| Crystal | Symmetry | Case | Functional | Result |
|---|---|---|---|---|
| LaCrGa₃ | Pm3̄m | - | SCAN | density 6.50 g/cm3; DOS at the Fermi level 0.39 per eV per atom |
| Co₆Ir | C2/m | - | DFT (r2SCAN) | formation energy per atom 0.02 eV atom⁻¹ |
| Tl4O(CO3) | Pc | - | DFT (r2SCAN) | magnetic moment per atom 0.00 μ_B/atom |
| PdS₂O₇ | I4/m | (110) face | r2SCAN+rVV10 | surface energy per unit area 0.12 J m⁻² |